Relaxed structures from a DFT study of Au on Ga's site at the perfect screw dislocation in GaAs (F-43m)

They can include metastable forms and reference structures, such as a clean host or a free molecule. Learned potentials proposed many of the starting structures, and made any amorphous part.

The defect in the dipole's cell (As288AuGa287, charge +2), relaxed in r2SCAN:
576
Lattice="21.2493 -19.6576 2.0034 20.655 19.6576 -2.0062 0 0 16.0337" pbc="T T T"
Ga 30.109 10.233 -0.97
As 13.842 9.347 -0.756
As 27.777 9.466 -0.751
Ga 13.836 6.89 -0.681
As 25.457 6.199 -0.565
Ga 16.154 10.179 -0.604
Ga 23.121 10.265 -0.569
As 16.157 12.638 -0.572
Ga 25.432 13.56 -0.593
As 18.506 6.126 -0.509
Ga 20.813 6.97 -0.492
As 20.809 9.423 -0.534
As 23.116 12.72 -0.509
Ga 18.468 13.475 -0.479
Ga 18.532 3.674 -0.362
As 18.447 15.929 -0.331
Ga 20.749 16.786 -0.296
Ga 40.746 0.403 0.026
As 20.672 19.234 -0.027
Ga 5.797 0.482 0.116
As 25.715 -3.654 0.395
Ga 14.125 -2.957 0.387
As 5.692 2.921 0.391
Ga 28.043 -2.852 0.485
Ga 35.938 3.572 0.472
Ga 8.008 3.694 0.625
As 11.857 -3.885 0.698
As 33.587 2.721 0.718
As 8.012 6.162 0.737
As 30.409 -6.929 0.836
Ga 11.815 -6.3 0.777
Ga 31.295 6.946 0.904
As 10.337 9.406 0.978
As 31.291 9.403 0.983
As 9.463 -6.971 1.123
Ga 10.332 6.939 1.062
Ga 32.71 -6.098 1.165
As 32.683 -3.572 1.234
As 28.951 6.219 1.211
Ga 12.663 10.189 1.191
As 12.726 2.782 1.331
Ga 28.875 3.79 1.272
Ga 26.612 10.285 1.292
As 15.015 6.091 1.368
Ga 24.288 7.008 1.45
As 17.324 9.381 1.415
As 24.293 9.46 1.42
As 26.618 12.743 1.364
Ga 14.972 13.486 1.393
Ga 7.046 -2.769 1.531
Ga 35.021 -2.839 1.51
Ga 15.027 3.632 1.519
As 21.982 6.161 1.522
Ga 17.327 6.923 1.47
Ga 19.636 10.219 1.47
As 19.629 12.672 1.519
Ga 21.938 13.516 1.519
As 4.745 -3.64 1.586
As 26.605 2.944 1.58
As 10.716 -0.572 1.665
As 19.703 2.85 1.678
Ga 21.997 3.709 1.662
As 21.907 15.967 1.678
As 34.979 -0.351 1.899
Ga 12.948 0.366 1.921
Ga 26.633 0.521 1.925
As 17.501 -0.456 2.025
As 24.384 -0.395 1.994
Ga 2.294 0.439 2.007
Ga 19.789 0.404 1.971
Ga 37.308 0.407 2.047
As 6.964 -0.335 2.099
As 20.011 -16.807 2.302
Ga 22.317 -15.953 2.313
As 22.207 -3.69 2.295
Ga 17.571 -2.906 2.279
Ga 24.51 -2.843 2.337
As 19.925 -6.992 2.448
As 15.272 -3.756 2.408
As 37.193 2.84 2.408
Ga 4.54 3.728 2.413
As 22.288 -13.5 2.451
Ga 17.623 -12.759 2.501
Ga 24.601 -12.665 2.523
As 17.617 -10.296 2.549
Ga 19.935 -9.451 2.498
Ga 15.282 -6.209 2.544
Ga 22.236 -6.148 2.452
As 15.293 -13.606 2.606
As 24.596 -10.206 2.553
As 26.911 -6.908 2.613
As 29.255 -3.629 2.64
Ga 10.615 -2.917 2.617
Ga 26.909 -9.369 2.685
As 9.178 3.01 2.727
Ga 12.968 -9.481 2.763
As 12.971 -7.033 2.778
Ga 29.242 -6.116 2.793
Ga 32.489 3.684 2.784
As 32.465 6.133 2.862
Ga 30.112 10.246 3.041
Ga 9.081 0.605 3.073
As 11.523 6.108 3.133
As 33.914 -7.003 3.164
Ga 8.291 -6.1 3.191
As 30.12 3.026 3.231
Ga 11.525 3.639 3.231
As 13.829 9.385 3.246
Ga 31.551 -2.926 3.34
Ga 13.838 6.92 3.325
Ga 27.772 7.009 3.263
As 27.784 9.461 3.263
As 8.318 -3.631 3.366
Ga 16.145 10.202 3.39
Ga 23.117 10.258 3.439
As 16.14 12.668 3.413
Ga 25.428 13.55 3.408
As 36.211 -3.692 3.516
As 18.499 6.112 3.497
As 25.457 6.201 3.451
Ga 20.807 6.961 3.517
As 20.805 9.415 3.473
As 23.114 12.711 3.497
Ga 18.459 13.487 3.525
Ga 3.553 -2.833 3.649
As 16.214 2.809 3.583
Ga 18.521 3.657 3.646
Ga 25.445 3.758 3.595
Ga 38.534 -2.895 3.685
As 23.161 2.89 3.688
As 18.434 15.941 3.675
Ga 20.739 16.794 3.713
Ga 29.847 0.753 3.868
As 3.395 -0.395 3.993
As 20.956 -0.427 3.994
As 27.766 -0.39 3.995
As 38.501 -0.449 3.981
Ga 16.263 0.37 3.969
Ga 23.226 0.444 3.963
Ga 40.787 0.413 4.015
As 20.663 19.241 4.003
As 13.938 -0.486 4.072
Ga 5.662 0.437 4.079
Ga 33.944 0.463 4.056
As 23.485 -16.772 4.293
Ga 18.851 -15.979 4.338
As 18.738 -3.73 4.297
Ga 21.035 -2.876 4.268
Ga 18.763 -6.184 4.445
As 25.682 -3.653 4.413
Ga 14.081 -2.93 4.393
As 5.713 2.904 4.4
As 18.811 -13.531 4.483
As 25.765 -13.476 4.534
Ga 21.125 -12.693 4.464
As 21.108 -10.239 4.505
Ga 23.423 -9.405 4.541
As 16.455 -7.025 4.533
As 23.408 -6.947 4.483
Ga 27.998 -2.854 4.527
As 31.74 -0.588 4.455
Ga 36.01 3.657 4.475
Ga 16.461 -9.478 4.57
Ga 25.722 -6.117 4.576
Ga 14.15 -12.759 4.656
Ga 28.078 -12.661 4.704
As 14.146 -10.31 4.719
As 28.078 -10.207 4.71
As 11.748 -3.666 4.683
As 33.686 2.837 4.684
Ga 8 3.828 4.686
Ga 11.762 -6.15 4.777
As 7.989 6.25 4.761
Ga 30.404 -9.435 4.936
As 30.414 -6.976 4.854
Ga 31.282 6.959 4.93
As 10.339 9.405 4.992
As 31.286 9.412 4.995
As 9.453 -6.95 5.138
Ga 10.334 6.946 5.07
Ga 32.765 -6.302 5.176
As 28.953 6.187 5.236
Ga 12.666 10.171 5.236
As 32.814 -3.876 5.251
Ga 26.601 10.289 5.294
As 12.718 2.732 5.369
Ga 28.904 3.741 5.368
As 15.007 6.075 5.37
As 17.318 9.379 5.407
As 24.287 9.456 5.429
As 26.602 12.739 5.373
Ga 14.986 13.442 5.426
Ga 7.065 -2.812 5.505
Ga 15.023 3.608 5.533
As 21.978 6.159 5.531
Ga 17.32 6.918 5.471
Ga 24.283 7.005 5.464
Ga 19.632 10.219 5.473
As 19.629 12.676 5.519
Ga 21.942 13.521 5.523
As 4.75 -3.656 5.587
Ga 35.087 -2.936 5.561
As 26.607 2.923 5.602
Ga 9.043 0.551 5.679
As 19.699 2.851 5.685
Ga 21.994 3.708 5.674
As 21.915 15.976 5.679
As 35.159 -0.487 5.921
Ga 19.778 0.403 5.948
As 17.499 -0.463 5.973
As 6.834 -0.392 6.032
As 24.356 -0.397 6.013
Ga 37.406 0.392 6.032
Ga 26.613 0.489 5.965
Ga 12.852 0.326 6.135
Ga 2.299 0.44 6.056
As 20.02 -16.802 6.306
Ga 22.322 -15.956 6.318
As 22.196 -3.691 6.312
Ga 17.562 -2.91 6.274
As 15.264 -3.763 6.388
Ga 24.492 -2.84 6.361
As 37.208 2.821 6.406
Ga 4.538 3.725 6.396
As 22.292 -13.503 6.457
Ga 17.643 -12.724 6.513
Ga 24.603 -12.668 6.533
Ga 19.941 -9.438 6.511
As 19.925 -6.984 6.462
Ga 15.28 -6.216 6.539
Ga 22.234 -6.146 6.466
As 15.325 -13.552 6.625
As 17.627 -10.272 6.564
As 24.59 -10.214 6.561
As 26.897 -6.942 6.616
As 29.23 -3.684 6.627
Ga 12.964 -9.48 6.742
Ga 26.907 -9.401 6.687
As 12.962 -7.028 6.726
As 9.17 2.864 6.66
Ga 29.219 -6.149 6.792
Ga 10.614 -3.018 6.83
Ga 32.433 3.662 6.812
As 32.462 6.118 6.868
As 31.691 -0.632 6.994
As 10.699 -0.593 7.088
As 11.506 6.096 7.139
Ga 30.104 10.241 7.055
As 33.921 -7.033 7.239
Ga 8.27 -6.109 7.212
Ga 31.577 -3.066 7.162
Ga 11.478 3.633 7.207
As 30.116 2.872 7.302
Ga 13.836 6.883 7.334
Ga 27.756 7.032 7.256
As 13.841 9.337 7.259
As 27.773 9.473 7.26
As 8.276 -3.654 7.405
Ga 16.156 10.166 7.402
Ga 23.117 10.268 7.447
As 16.161 12.618 7.425
Ga 25.43 13.562 7.42
As 18.502 6.128 7.504
As 25.453 6.192 7.458
Ga 20.81 6.97 7.526
As 20.805 9.424 7.481
As 23.113 12.722 7.507
Ga 18.465 13.472 7.535
As 36.23 -3.759 7.566
As 16.235 2.816 7.599
Ga 25.454 3.743 7.617
Ga 38.531 -2.908 7.708
Ga 3.565 -2.824 7.65
As 23.159 2.891 7.7
Ga 18.529 3.675 7.654
As 18.447 15.926 7.683
Ga 20.746 16.784 7.72
Ga 33.852 0.342 7.868
As 38.481 -0.462 8.018
As 3.489 -0.383 8.016
As 20.91 -0.422 8.006
As 27.763 -0.402 7.978
Ga 16.428 0.381 7.973
Ga 23.189 0.444 7.975
Ga 40.758 0.406 8.043
As 20.655 19.231 8.002
As 14.189 -0.507 8.059
Ga 5.794 0.479 8.137
As 23.481 -16.768 8.307
Ga 18.855 -15.982 8.348
As 18.718 -3.723 8.306
Ga 21.015 -2.871 8.277
Ga 29.966 0.565 8.285
As 25.686 -3.669 8.415
Ga 14.126 -2.956 8.404
As 5.688 2.918 8.411
As 18.816 -13.534 8.49
As 25.767 -13.477 8.546
Ga 21.127 -12.696 8.471
As 21.11 -10.243 8.513
As 16.441 -7.015 8.545
As 23.407 -6.954 8.491
Ga 18.752 -6.178 8.455
Ga 27.991 -2.827 8.502
Ga 35.991 3.616 8.463
Ga 16.452 -9.469 8.582
Ga 23.422 -9.409 8.55
Ga 25.718 -6.126 8.579
As 33.678 2.737 8.635
Ga 8.004 3.688 8.644
Ga 14.139 -12.738 8.668
Ga 28.073 -12.643 8.749
As 14.128 -10.28 8.73
As 28.075 -10.193 8.736
As 11.858 -3.884 8.715
Ga 11.815 -6.298 8.796
As 8.008 6.154 8.756
Ga 30.408 -9.433 8.95
As 30.406 -6.968 8.859
Ga 31.286 6.966 8.933
As 10.333 9.388 9.001
As 31.294 9.418 9.007
As 9.462 -6.965 9.142
Ga 10.328 6.927 9.082
Ga 32.725 -6.198 9.196
As 28.939 6.259 9.224
Ga 12.664 10.154 9.22
As 32.733 -3.722 9.268
As 12.725 2.781 9.35
Ga 28.94 3.839 9.288
Ga 26.607 10.296 9.302
As 15.013 6.091 9.387
As 17.321 9.38 9.432
As 24.29 9.464 9.435
As 26.616 12.751 9.378
Ga 14.991 13.407 9.415
Ga 7.046 -2.77 9.548
Ga 15.026 3.633 9.537
As 21.98 6.163 9.539
Ga 17.326 6.924 9.487
Ga 24.286 7.012 9.466
Ga 19.633 10.218 9.486
As 19.626 12.673 9.536
Ga 21.935 13.517 9.536
As 4.743 -3.639 9.601
Ga 35.057 -2.945 9.563
As 26.657 2.912 9.594
As 10.717 -0.571 9.681
As 19.699 2.854 9.698
Ga 21.993 3.71 9.682
As 21.903 15.968 9.697
As 34.96 -0.501 9.89
Ga 12.949 0.367 9.939
Ga 26.605 0.448 9.934
As 17.496 -0.454 10.049
As 24.342 -0.396 10.011
Ga 2.283 0.437 10.033
Ga 19.78 0.408 9.999
Ga 37.265 0.373 10.019
As 6.964 -0.336 10.118
As 20.018 -16.805 10.318
Ga 22.321 -15.952 10.332
As 22.192 -3.694 10.312
Ga 17.57 -2.904 10.3
As 15.271 -3.753 10.427
Ga 24.488 -2.838 10.351
As 37.181 2.81 10.411
Ga 4.534 3.725 10.433
As 22.288 -13.5 10.469
Ga 17.635 -12.741 10.517
Ga 24.599 -12.668 10.541
Ga 19.938 -9.445 10.516
As 19.923 -6.99 10.466
Ga 22.231 -6.148 10.469
As 15.316 -13.581 10.617
As 17.624 -10.285 10.567
As 24.592 -10.21 10.57
As 26.904 -6.918 10.625
Ga 15.284 -6.205 10.563
As 29.255 -3.646 10.62
Ga 10.617 -2.916 10.634
Ga 26.904 -9.375 10.7
As 9.177 3.009 10.745
Ga 12.971 -9.473 10.785
As 12.973 -7.027 10.797
Ga 29.229 -6.119 10.796
Ga 30.014 0.63 10.843
Ga 32.489 3.643 10.769
As 32.486 6.104 10.857
Ga 9.082 0.604 11.091
Ga 30.116 10.251 11.061
As 33.921 -7.054 11.204
Ga 8.292 -6.098 11.21
As 30.132 3.022 11.238
As 11.522 6.104 11.155
Ga 31.575 -2.989 11.29
Ga 11.524 3.636 11.251
Ga 27.762 7.047 11.262
As 13.831 9.377 11.279
As 27.779 9.489 11.276
As 8.319 -3.63 11.384
Ga 13.839 6.914 11.351
Ga 16.151 10.186 11.421
Ga 25.428 13.55 11.426
As 36.25 -3.806 11.526
As 18.497 6.116 11.517
As 25.459 6.201 11.46
Ga 20.806 6.963 11.534
As 20.804 9.417 11.49
Ga 23.116 10.26 11.456
As 16.145 12.643 11.452
As 23.113 12.713 11.514
Ga 18.458 13.48 11.548
As 16.212 2.811 11.602
Ga 25.465 3.75 11.567
Ga 38.533 -2.916 11.706
Ga 3.55 -2.835 11.667
As 23.172 2.895 11.702
Ga 18.518 3.661 11.665
As 18.431 15.936 11.7
Ga 20.734 16.789 11.735
As 27.935 -0.323 11.916
As 38.433 -0.468 11.993
As 3.392 -0.397 12.013
As 20.96 -0.422 12.023
Ga 33.964 0.335 12.03
Ga 16.262 0.372 11.992
Ga 23.23 0.449 11.985
Ga 40.737 0.399 12.04
As 20.645 19.237 12.017
As 31.725 -0.611 12.061
As 13.937 -0.484 12.092
Ga 5.66 0.436 12.097
As 23.478 -16.774 12.316
As 18.74 -3.727 12.318
Ga 21.037 -2.872 12.288
Ga 18.837 -15.997 12.353
As 25.696 -3.641 12.408
Ga 14.082 -2.928 12.413
As 5.713 2.904 12.419
As 18.807 -13.543 12.499
Ga 21.12 -12.698 12.482
As 21.108 -10.242 12.522
As 23.413 -6.943 12.498
Ga 18.765 -6.181 12.464
Ga 27.993 -2.767 12.458
Ga 36.003 3.627 12.483
As 25.76 -13.479 12.553
Ga 16.464 -9.475 12.588
Ga 23.423 -9.403 12.558
As 16.457 -7.022 12.552
Ga 25.726 -6.104 12.584
As 33.705 2.749 12.649
Ga 14.157 -12.759 12.667
Ga 28.074 -12.665 12.722
As 14.152 -10.31 12.736
As 28.072 -10.211 12.727
As 11.749 -3.664 12.702
Ga 8 3.829 12.704
Ga 11.764 -6.147 12.796
As 7.989 6.252 12.779
As 30.402 -6.983 12.861
Ga 31.3 6.939 12.924
Ga 30.396 -9.44 12.951
As 10.337 9.412 13.009
As 31.297 9.399 13.009
Ga 10.334 6.951 13.088
As 9.456 -6.946 13.159
Ga 32.75 -6.32 13.194
As 32.794 -3.904 13.248
As 28.951 6.235 13.225
Ga 28.908 3.806 13.261
Ga 12.661 10.185 13.262
Ga 26.601 10.29 13.316
As 12.719 2.732 13.388
As 15.01 6.074 13.393
As 17.322 9.378 13.439
As 24.288 9.457 13.445
As 26.602 12.74 13.394
Ga 35.096 -3.055 13.528
Ga 7.066 -2.812 13.522
As 21.98 6.162 13.546
Ga 17.322 6.918 13.497
Ga 24.285 7.006 13.47
Ga 19.635 10.219 13.494
As 19.632 12.675 13.54
Ga 14.982 13.438 13.459
Ga 21.944 13.521 13.542
As 4.751 -3.657 13.604
As 26.632 2.945 13.59
Ga 15.024 3.608 13.554
Ga 9.045 0.552 13.695
As 19.701 2.852 13.701
Ga 21.996 3.711 13.68
As 21.917 15.975 13.698
As 35.104 -0.659 13.929
Ga 26.705 0.504 13.866
As 17.503 -0.461 13.994
As 6.837 -0.392 14.047
As 24.43 -0.384 14.012
Ga 19.783 0.404 13.972
Ga 37.324 0.339 14.08
Ga 2.287 0.438 14.071
Ga 12.85 0.326 14.155
As 19.996 -16.814 14.329
Ga 22.306 -15.964 14.34
As 22.216 -3.682 14.328
Ga 17.564 -2.909 14.293
As 15.267 -3.762 14.408
Ga 24.521 -2.832 14.362
As 37.157 2.78 14.437
Ga 4.536 3.728 14.412
As 22.286 -13.508 14.476
Ga 17.637 -12.736 14.528
Ga 19.942 -9.44 14.527
As 19.932 -6.983 14.479
Ga 22.243 -6.14 14.48
As 31.7 -0.534 14.536
As 15.322 -13.575 14.636
Ga 24.599 -12.667 14.551
As 17.628 -10.28 14.58
As 24.591 -10.21 14.578
As 26.904 -6.926 14.626
Ga 15.282 -6.215 14.557
As 29.226 -3.645 14.587
Ga 26.91 -9.39 14.702
As 12.965 -7.028 14.743
As 9.172 2.866 14.676
Ga 12.969 -9.481 14.755
Ga 29.227 -6.118 14.794
Ga 10.613 -3.018 14.848
Ga 32.511 3.603 14.777
As 32.477 6.083 14.874
Ga 31.553 -2.959 15.095
As 10.698 -0.593 15.107
Ga 8.27 -6.108 15.23
As 30.109 3.034 15.245
Ga 11.48 3.637 15.225
As 11.508 6.101 15.155
As 33.909 -7.012 15.268
Ga 29.777 0.681 15.255
Ga 27.766 7.023 15.271
As 8.276 -3.653 15.424
As 36.215 -3.762 15.596
As 16.238 2.815 15.617
Ga 25.446 3.753 15.586
Ga 38.52 -2.913 15.733
Ga 3.567 -2.825 15.668
As 23.161 2.891 15.707
Au 33.766 0.33 15.844
As 3.493 -0.383 16.025
As 20.944 -0.419 16.018
As 27.807 -0.401 16.031
Ga 16.426 0.38 15.99
Ga 23.236 0.445 15.975
As 14.188 -0.507 16.077
As 38.463 -0.465 16.05
As 23.478 -16.769 16.324
As 18.729 -3.721 16.322
Ga 21.03 -2.869 16.291
Ga 18.817 -16.009 16.374
As 18.801 -13.553 16.508
Ga 21.116 -12.706 16.489
As 21.108 -10.248 16.529
As 23.416 -6.948 16.508
Ga 18.756 -6.178 16.471
As 25.769 -13.472 16.562
Ga 16.453 -9.474 16.597
Ga 23.423 -9.407 16.568
As 16.444 -7.017 16.561
Ga 25.732 -6.117 16.595
Ga 14.143 -12.75 16.677
As 14.13 -10.289 16.745
Ga 28.077 -12.632 16.764
As 28.082 -10.178 16.752
Ga 30.414 -9.406 16.963
